First-principles data

| compound | case | functional | remark | result |
|---|---|---|---|---|
| interstitial O in amorphous In-Ga oxide (In:Ga = 3:1) | at a site where it rests at charge 0 as a peroxide ion, with O bonded to Ga at 2.03 Å, Ga at 2.03 Å, In at 2.22 Å, and O bonded to In at 2.25 Å, In at 2.29 Å, Fermi level at the conduction band minimum, against ½O2 | HISS | a learned potential made the glass; not checked against measurements, and a related check on crystals missed; a single hole may be bound too weakly; one site in one model | formation energy (charge -1) 0.24 eV |
| CHCCH adsorbed on Mo(110) | - | optB88-vdW//rev-vdW-DF2 | the same calculation in rev-vdW-DF2 missed its lab check | formation energy (against CH4(g) and H2(g)) 2.14 eV |
| CH₂NC(CH₃)NC adsorbed on the Ru (0001) facet | - | optB88-vdW//rev-vdW-DF2 | the same calculation in rev-vdW-DF2 missed its lab check | formation energy (against CH4(g), NH3(g) and H2(g)) 3.94 eV |
| CH₃CNHCH₃ adsorbed on NiSi(111) exposing both Ni and Si atoms | - | rev-vdW-DF2 | this method missed its lab check | formation energy (against CH4(g), NH3(g) and H2(g)) 1.62 eV |